formula	functional	remark	nearest surface Co distance from adsorbate Al [Å]	nearest-neighbor distance from adsorbate Al to surface Al [Å]	nearest surface Al distance from adsorbate N [Å]	nearest surface Co distance from adsorbate Cl [Å]	Al–N bond length in the adsorbate [Å]	C–N bond length in the adsorbate [Å]
Al(N(CH₃)₂)Cl₂ on the Al/Co-terminated CoAl(110) surface	rev-vdW-DF2	some starts fell apart, so it may be short-lived	2.37	2.74	2.06	2.39	1.95	1.48